Computed values

With rev-vdW-DF2, we obtain for Mo(acac)3(ads) → Mo(CH3C(O)CC(CH3)O)(acac)2(ads) + H(ads) on CH3-precovered Mo(110) (4.6 CH3/nm²) (1.75 nm² cell, acac: acetylacetonate) (remark: this method missed its lab check on clean surfaces' barriers) an activation barrier relative to the adsorbed reactant of 0.57 eV and a change in apparent activation energy relative to the clean surface, both measured from the gas phase of 3.38 eV.
Calculations on CHNH2* dissociating to CNH2* + H* on Al/Cu-terminated θ-CuAl2(101) with r²SCAN+rVV10//rev-vdW-DF2 (remark: the same calculation in rev-vdW-DF2 missed its lab check) yield an activation barrier relative to the adsorbed reactant of 1.33 eV.
Calculations on the splitting of adsorbed C2 into 2 adsorbed carbon atoms on the (100) surface of rhodium with rev-vdW-DF2 (remark: this method missed its lab check) yield an activation barrier relative to the adsorbed reactant of 0.79 eV.
Calculations on the reaction Ru(C2H5)Cp(CO)2* → Ru(C2H5)(CO)2* + (Cp)* on Ru(0001) precovered with 1.9 (Cp) per nm² (supercell area of 1.59 nm²) with rev-vdW-DF2 (remark: this method missed its lab check on clean surfaces' barriers; DFT didn't follow the whole path) yield an activation barrier relative to the adsorbed reactant of 0.89 eV and an apparent activation energy relative to the gas-phase reactant of -1.91 eV.
Calculations on CH3CH2OH* dissociation to CH2CH2OH* + H* on CO/Ir(111) with 7.8 CO species/nm² (supercell area of 1.03 nm²) with optB88-vdW//rev-vdW-DF2 (remark: the same calculation in rev-vdW-DF2 missed its lab check on clean surfaces' barriers; the layer rearranges into a higher form than its reference, and a lower one may exist; the barrier may be too high, as the path starts above the reactants' lowest state) yield an activation barrier relative to the adsorbed reactant of 1.32 eV and a reverse barrier referenced to the products adsorbed separately of 0.84 eV.
Calculations on the surface reaction C2H4(ads) → 2 CH2(ads) on the Si-terminated (210) face of HfSi (lattice parameters b < c < a) with RPBE//rev-vdW-DF2 yield an activation barrier relative to the adsorbed reactant of 1.59 eV and an apparent activation energy relative to the gas-phase reactant of 1.32 eV.
With RPBE//rev-vdW-DF2, we obtain for the reaction Al(CH3)(Cp)* → Al(Cp)* + CH3* on Al/Cu-terminated η2-CuAl(001) (axes b < c < a) an activation barrier relative to the adsorbed reactant of 0.10 eV.
Calculations on the reaction cyclo[CH2CH2CH2CHCHCH]* → chd* + H* on Mo/Si-terminated tetragonal MoSi2(110) (chd: 1,3-cyclohexadiene) with RPBE//rev-vdW-DF2 yield an activation barrier relative to the adsorbed reactant of 0.57 eV.